First-principles data

Crystal & Space group & Theory & Result \\
\hline
monoclinic La$_2$CuFeO$_6$ & No. 14 & hybrid DFT (HSE06) & calculated minimum direct band gap 1.91 eV; theoretical density 6.96 g cm⁻³; signed distance to the hull of all other phases (positive above) 24 meV atom⁻¹ \\
monoclinic TaVGe$_2$ & No. 11 & DFT (r2SCAN) & theoretical density 9.33 g cm⁻³; signed distance to the hull of all other phases (positive above) 248 meV atom⁻¹; cohesive energy (E$_{coh}$) 5.20 eV atom⁻¹; electronic density of states at the Fermi level N(E$_F$) 0.59 per eV per atom \\
monoclinic TiNbCrMnNi & No. 6 & DFT (r2SCAN) & magnetic moment 0.03 Bohr magnetons per atom \\
ZnTi2Te4 & Cm & DFT (r2SCAN) & compression modulus 37 GPa \\
orthorhombic Ca$_3$ScAlSb$_4$ & No. 62 & r2SCAN+rVV10 & calculated minimum direct band gap 0.14 eV \\
rhombohedral CrMnAsF & No. 166 & r2SCAN+rVV10 & volume per atom 15.6 Å3/atom \\
orthorhombic FeIr$_4$Al$_2$B & No. 38 & DFT (r2SCAN) & theoretical density 14.37 g cm⁻³; signed distance to the hull of all other phases (positive above) 83 meV atom⁻¹; cohesive energy (E$_{coh}$) 6.38 eV atom⁻¹; electronic density of states at the Fermi level N(E$_F$) 0.31 per eV per atom \\
triclinic SnSe$_7$ & No. 2 & r2SCAN+rVV10 & volume per atom 27.3 Å3/atom \\